V5W3Pd4 (space group I4mm), I4mm order with 67% unlike pairs by TASK -> density of states within about 0.4 eV of the Fermi energy 0.709 states/eV per atom
monoclinic Fe$_{4}$V$_{3}$TiTa$_{4}$ (space group P2/m) by HSE06 -> density of states within about 0.4 eV of the Fermi energy 0.521 states/eV per atom
Sb3InTe6 (space group R3m) by N12 -> density of states within about 0.4 eV of the Fermi energy 0.178 states/eV per atom
orthorhombic Nb$_{4}$Ti$_{2}$ZrHfGe$_{4}$ (space group Amm2), pressure: 8 GPa by SCAN -> density of states within about 0.4 eV of the Fermi energy 0.486 states/eV per atom